compound & symmetry & system & functional & result \\
\hline
YHfPd6 & P63/mmc & (0001) surface & r2SCAN meta-GGA & specific surface energy 1.66 J m-2 \\
rhombohedral Cd(OH)F (cadmium hydroxyfluoride) & R3m & - & r2SCAN+D4 & formation enthalpy -1.68 eV per atom \\
tetragonal CsK5Mg6F18 & P4/mmm & - & r2SCAN+rVV10 & volume per atom 12.8 Å³/atom \\
CdZn3In2Al2As4S4 & Cmm2 & - & G0W0 with spin-orbit coupling & calculated band gap E_g 1.76 eV \\
cubic La4Te3 & I-43d & - & r2SCAN+rVV10 & shear modulus 34 GPa; Young modulus 87 GPa \\
CsIrO3 & P63/mmc & - & r2SCAN meta-GGA & maximum magnetic moment on an individual atom 0.51 μB; magnetization 0.00 T \\
hexagonal NaAl3(10-11) slab & P63/mmc & - & r2SCAN meta-GGA & specific surface energy 0.69 J m-2 \\
rhombohedral AgIrS2 & R-3m & - & HSE06 hybrid DFT & formation enthalpy -0.47 eV per atom \\